DFT results

Ca8PtN4 (F-43m) by r²SCAN → elastic constant (C11) 61.6 GPa, elastic constant (C12) 49.0 GPa, elastic constant (C44) 17.4 GPa
AgInGeSe4 (I-4) by r²SCAN+rVV10 and r²SCAN → elastic constant (C11) 46.4 GPa, elastic constant (C12) 18.1 GPa, elastic constant (C13) 30.7 GPa, elastic constant (C33) 44.4 GPa, elastic constant (C44) 20.7 GPa, elastic constant (C66) 13.5 GPa